trigonal F2 S1 Sr2 in P-3m1, (0001)-oriented surface / r2SCAN meta-GGA / E_surf 0.46 J/m^2
orthorhombic Cd1 Cs2 Ge1 Te4 in Fddd, (011)-oriented surface / r2SCAN+rVV10 / E_surf 0.18 J/m^2
orthorhombic Mg1 O3 Zn2 in Immm, (001)-oriented surface / r2SCAN meta-GGA / E_surf 0.92 J/m^2
Mg2AlSbN4 in I-4, (123) surface / r2SCAN meta-GGA (remark: may be polar) / E_surf 2.27 J/m^2
TaNbAs2 in Imm2, (110) surface / r2SCAN+rVV10 / E_surf 2.33 J/m^2
orthorhombic As4 Sr5 in Cmce, (001)-oriented surface / r2SCAN+rVV10 / E_surf 0.67 J/m^2
orthorhombic Cs1 Dy3 Se5 in Pnma, (001)-oriented surface / r2SCAN+rVV10 / E_surf 0.55 J/m^2
monoclinic Au1 Cu1 Ge2 Te6 Tl2 in C2/c, (100)-oriented surface / r2SCAN meta-GGA (remark: perhaps lowered by a distortion) / E_surf 0.14 J/m^2